According to PBEsol, substitutional iridium on the platinum site (Ir<sub>Pt</sub>) in PtRhSi (F-43m) (1 in 8) has a substitution energy of 0.6 eV.